Computed values

Formula, Case, Functional, Remark, Mo 3d5/2 core-level binding energy relative to EF (calibrated against one experimental peak) [eV], Mo 3d5/2 binding energy shift relative to the substrate peak [eV]
pristine molybdenum (110) substrate, "surface Mo atom (bonded to 10 Mo, and to 2 C of the adsorbate; level with the adsorbate-free surface's top heavy atom) beside intact adsorbed (2,4-dimethylpentadienyl)(ethylcyclopentadienyl)ruthenium, adsorbed at an areal density of 0.89/nm²", PBEsol ΔSCF on r2SCAN+rVV10 geometries, "its lab check passed, but had no case like this; partly dissociated, with a bond stretched by over 18%", 227.61, -0.29